1. [1-10] asymmetric tilt boundary Σ9(552)/(-1-12) of fcc Cu: DFT (r2SCAN) (remark: may depend on the cell's size) shortest copper-copper distance 2.35 Å